monoclinic InGa3As2Sb2 (Pm, no. 6)
functional: revPBE
remark: doubtful
DOS near E_F (about ±0.2 eV): 0.060 states/eV per atom

trigonal VWS3Se (P3m1, no. 156)
functional: DFT (LDA)
DOS near E_F (about ±0.2 eV): 0.535 states/eV per atom
maximum site-projected spin moment: 0.000 Bohr magnetons
spin polarization near the Fermi level: -16.82 %